* Sr4Pd2Au (R3m, rhombohedral), R3m chemical order, 75% hetero-pairs: DFT-PBEsol formation energy -0.49 eV per atom